r²SCAN+D3(BJ)-ATM predicts that Mg3CdSTe3 in R3m, rhombohedral has a low-frequency dielectric constant of 7.9.

TPSSh predicts that In2AlAs2Sb in Cm, monoclinic has a cell volume per atom of 28.6 A^3/atom.

DFT (PBEsol) gives Co2Ge2STe3 in R3m, rhombohedral (at the lattice parameters of Sn2Ge2STe3) a N(E) within ~0.2 eV of E_F of 0.632 states/eV per atom, a near-E_F spin polarization of 14.73 % and a maximum atom-resolved spin moment of 0.643 μB.

HSE06 hybrid DFT predicts that NaCuHgSnSSe3 in P1, triclinic has a heat of formation of -0.55 eV/atom.

r2SCAN meta-GGA gives Cd2SnO4 in Pbam (+1.2% shear strain between [001] and [010]) (remark: without LO-TO splitting) a highest-frequency Γ mode without LO–TO splitting of 611 1/cm.

DFT (PBEsol) gives Cs2PdSe2 in Immm, orthorhombic (at the lattice parameters of Cs2PdS2) (remark: without LO-TO splitting) a highest-frequency Γ mode without LO–TO splitting of 260 1/cm.

rVV10 gives α-O (at a pressure of 3 GPa) (remark: without LO-TO splitting) a highest-frequency Γ mode without LO–TO splitting of 1504 1/cm.

optPBE-vdW gives CaYSeS in R3m, rhombohedral (+3.6% [0001]/[1-100] shear strain) a N(E) within ~0.2 eV of E_F of 0.375 states/eV per atom, an average band velocity magnitude at E_F of 5.842 10⁵ m/s, an energy relative to the unstrained structure of 5.657 meV/atom and a τ_shear of 2.154 GPa.

MACE-MPA-0 (machine-learned potential) predicts that TaAgNiCu in I-4m2, tetragonal has an incompressibility of 170 GPa.

DFT (PBEsol) predicts that PtNi3O6 in R3, rhombohedral ((0001) plane strained biaxially by +3%) has a cell volume per atom of 9.8 A^3/atom.

DFT (PBEsol) predicts that Pb5C4Ge in I-4m2, tetragonal ((001) plane strained biaxially by +1%) has a calculated energy gap of 0.00 eV.

sX-LDA gives ScRhZn4 in F-43m, cubic (+1.2% [001] uniaxial strain) a calculated energy gap of 0.21 eV.

HSE06 hybrid DFT gives Ga2AlBSb4 in P-42m, tetragonal a cell volume per atom of 26.0 A^3/atom.

DFT (PBEsol) gives CsRbLi2Hg2S4 in Cmm2, orthorhombic (remark: doubtful) a harmonic mean of the directional hole effective masses of 1.391 m₀.

DFT (PBEsol) gives Li2Ag2TiS4 in C222, orthorhombic a heat of formation of -0.81 eV/atom.

BLYP gives wurtzite MgTe (uniaxial ε_[11-20] = -3%, ε_⊥ = 0) a lowest ω_opt(Γ) (< 0 if imaginary) of 46.04 1/cm.

GAM gives GaO in F-43m, cubic a N(E) within ~0.2 eV of E_F of 0.333 states/eV per atom, an average band velocity magnitude at E_F of 6.332 10⁵ m/s and a ΔE relative to Immm of 474.1 meV/atom.

Experiment gives VN (NaCl type, Fm-3m) a band gap of 0 eV (a metal, no gap). HSE06 hybrid DFT gives VN in P-62m, hexagonal a calculated energy gap of 0.00 eV.

r2SCAN meta-GGA gives Zr3Al3Si2C4 in P-3m1, trigonal a theoretical density of 4.644 g/cm³, a ⟨d_NN⟩ of 2.283 angstrom, a unit-cell edge length a of 3.233 angstrom, a cell length c of 18.13 angstrom and an average Zr-site bond length (first coordination sphere) of 2.275 angstrom.

Measurements on ZnO (P63mc) find a thermal conductivity of 0.6 W/(cm K). r2SCAN meta-GGA gives SOD-ZnO a lowest ω_opt(Γ) (< 0 if imaginary) of 89.01 1/cm, a direction-averaged lattice contribution to the thermal conductivity at 300 K of 17.52 W/(m·K) and a mean κ_lat of the monoisotopic crystal at T = 300 K of 18.32 W/(m·K).

HSE12 gives Pb4CGe3 in P-4m2 a lowest ω_opt(Γ) (< 0 if imaginary) of 31.07 1/cm.

PET-OMat-S (machine-learned potential) predicts that BaSrZn2Sn2 in P-3m1, trigonal has a c44 of 24.95 GPa, a Poisson's ratio (Voigt–Reuss–Hill average) of 0.214, a longitudinal acoustic velocity (polycrystalline average) of 3.500 km/s, a transverse acoustic velocity v_T in polycrystalline form of 2.111 km/s and an elastic Debye temperature θ_D of 222.6 K.

r2SCAN meta-GGA predicts that OsSi4As4 in P1, triclinic has a lowest ω_opt(Γ) (< 0 if imaginary) of 142.6 1/cm, a one-third of the trace of the high-frequency dielectric tensor of 14.27 and a polarization-averaged long-wavelength refractive index of 3.777.

r2SCAN meta-GGA gives Sr3S2Te in P-3m1, trigonal (remark: without LO-TO splitting) a highest-frequency Γ mode without LO–TO splitting of 247 1/cm.